First-principles data

Sr2CuSi (space group Amm2) / r2SCAN meta-GGA / electrical resistivity at 300 K: 50 μΩ-cm
Hf2TiSe6 (space group R-3) / HSE06+D3(BJ) / calculated minimum vertical band gap: 1.270 eV
BaMg2O3 (space group P-3m1) / r2SCAN meta-GGA / crystallographic density Dx: 5.119 g/cc / mean nearest-neighbour (NN) spacing: 2.273 angstrom / a-axis lattice constant: 3.255 angstrom / lattice constant c: 8.268 angstrom / ⟨d⟩ from the Ba site to its 6 NNs: 2.612 angstrom
FePt3B2 (space group Fmm2), on the lattice of FeNi3B2 / DFT (PBEsol) (remark: without LO-TO splitting) / maximum zone-center phonon frequency (no LO-TO splitting): 737 cm⁻¹
ZnCrF6 (space group R-3), +1.2% uniaxial strain along [0001] / HSE06 hybrid DFT / frequency of the lowest Γ-point optical mode (negative values denote imaginary frequencies): 92.48 cm⁻¹
CdAg5 (space group P4/mmm) / r2SCAN meta-GGA / electrical resistivity at 300 K: 3 μΩ-cm
K2CdZrO4 (space group I-4) / MACE-MPA-0 (machine-learned potential) (remark: doubtful: it relaxed to a cell whose proportions differ from the given one's by over 8%) / volume: 20 Å^3/atom
GaAl4N5 (space group I-4), at 10 GPa / r2SCAN meta-GGA / volume: 10 Å^3/atom
BaLaF5 (space group C2/c) / GW (G₀W₀@HSE06) / calculated electronic band gap: 10.9 eV
MgCu2SiS2Se2 (space group Fmm2) / TASK / hole eff. mass (directional harmonic avg.): 0.702 m0
Hg2AsI2 (space group P-1) / rVV10 / aggregate shear-wave velocity VS: 1.063 km s⁻¹ / θD from elastic constants: 109.0 K
Y2Ge2O7 (space group C2/m), +2% biaxial strain in the (001) plane / MVS / calculated electronic band gap: 5.0 eV